Computed values

Calculations on CoMn₂NbO₆ in No. 1 with r2SCAN (remark: doubtful: it includes the strain energy of another functional's geometry) yield a formation energy per atom of -2.16 eV per atom.

With PBEsol, we obtain for U₂Ni₃Al in No. 194 an average volume per atom of 14.6 Å3/atom.

Calculations on TiV₅Cr₂ in No. 139 with PBEsol yield a minimum optical phonon frequency ω_min at the Γ point (imaginary modes negative) of 166.5 cm^-1.

With PBEsol+DMFT, we obtain for Ni₅GaP in No. 123 (-1% biaxial strain in the (100) plane) a long-time d-shell moment in the paramagnet (maximum over sites) of 0.035 μB, a maximum short-time (τ = 0) d-shell moment of 0.991 μB and a quasiparticle mass enhancement of 1.321.